DFT results

DFT (r2SCAN) predicts that a neutral zirconium vacancy (site 2 of 2) in rhombohedral ZrMoN2 (R-3) (48-atom cell, from the pure elements) has an E_form of 4.41 eV.
hybrid DFT (HSE06) gives a neutral Au vacancy in Ba2AuO2I (R-3m) (24-atom cell, from the pure elements) (remark: doubtful: it includes the strain energy of another functional's geometry) an E_form of 2.77 eV.
DFT (PBEsol) gives neutral titanium on the magnesium site in tetragonal MgTiCu4 (P4/mmm) (24-atom cell, from the pure elements) an E_form of -0.26 eV.
DFT (r2SCAN) predicts that a neutral Sn-on-Hf antisite (6-fold site) in Hf3SnN2 (P63/mmc) (36-atom cell, from the pure elements) (remark: doubtful) has an E_form of 7.02 eV.
hybrid DFT (HSE06) gives a neutral palladium vacancy in monoclinic CaPdAu (C2/m) (36-atom cell, from the pure elements) (remark: doubtful: it includes the strain energy of another functional's geometry) an E_form of 1.88 eV.
hybrid DFT (HSE06) predicts that a neutral strontium vacancy in rhombohedral SrGe2 (R-3m) (24-atom cell, Ge-rich) (remark: doubtful: it includes the strain energy of another functional's geometry) has an E_form of 1.29 eV.
r²SCAN+D3(BJ) gives a neutral selenium self-interstitial in monoclinic HfTaTi2Se8 (Cm) (36-atom cell, from the pure elements) an E_form of 2.25 eV.
MACE-MPA-0 (machine-learned potential) gives a neutral Co-on-La antisite in La2Co3PtAs4 (P-4m2) (30-atom cell, from the pure elements) an E_form of 4.98 eV.